Computed values

- Cs$_{2}$SrCdI$_{6}$ [I4/m, tetragonal]: hybrid DFT (HSE06) calculated electronic band gap 3.38 eV